First-principles data

r2SCAN gives the (0001) surface of YAuGe (P63mc) (ending in Au over Ge and, on the other side, ending in Y over Ge) a mean surface energy of 1.39 J/m² and a mean tensile surface stress averaged over directions of 0.8 N/m.
r2SCAN predicts that the (110) surface of C15 CaPt2 (Fd-3m) (ending in Pt over CaPt and, on the other side, ending in CaPt over Pt) has a mean surface energy of 1.54 J/m² and a mean tensile surface stress averaged over directions of 0.6 N/m.
r2SCAN gives the (100) surface of Ti3Sb (Pm-3n, No. 223) (top layer Ti, then Ti2Sb and, on the other side, top layer Ti2Sb, then Ti) a mean surface energy of 1.67 J/m² and a mean tensile surface stress averaged over directions of 1.3 N/m.
r2SCAN gives the (101) surface of SrRuIrAs2 (I-4m2, No. 119) (top layer As, then Ir and, on the other side, top layer As, then Ru) a mean surface energy of 1.18 J/m² and a mean tensile surface stress averaged over directions of 1.2 N/m.